β-Ga2O3 (C2/m), interstitial O, charge +1, spin 1/2, about C1 symmetry, nucleus: Ga with 4 O at 1.83 to 1.88 Å, 2.84 Å from the atom with the most spin; r2SCAN on HSE06 geometries (remark: the isotropic part lacks core polarization; in a test radical the isotropic part was over 25% off the all-electron value); ⁶⁹Ga isotropic hyperfine coupling: -7.69 MHz; anisotropic part (A∥ − a_iso)/2 of the ⁶⁹Ga hyperfine interaction: 0.25 MHz
ZnGaInO4 (P2/m), Mg_Zn-Zn_Ga complex, Ga and Zn ordered in rows, charge 0, spin 1/2, about C1 symmetry, nucleus: Ga with 5 O at 1.88 to 2.00 Å, 1.94 Å from the atom with the most spin; DD-PBE0 on HSE06 geometries (remark: the isotropic part lacks core polarization); ⁶⁹Ga isotropic hyperfine coupling: -66.3 MHz; anisotropic part (A∥ − a_iso)/2 of the ⁶⁹Ga hyperfine interaction: 1.12 MHz
wurtzite GaN, F_N-v_Ga complex, charge +2, spin 3/2, about Cs symmetry, nucleus: Ga with 4 N at 1.93 to 1.94 Å, 1.93 Å from the atom with the most spin, mean of 2 alike, the higher in isotropic coupling's size of 2 such; PBEsol on HSE06 geometries (remark: a state with opposed spins is lower; the ground state is unsure; the isotropic part lacks core polarization); ⁶⁹Ga isotropic hyperfine coupling: -31.3 MHz; anisotropic part (A∥ − a_iso)/2 of the ⁶⁹Ga hyperfine interaction: -0.67 MHz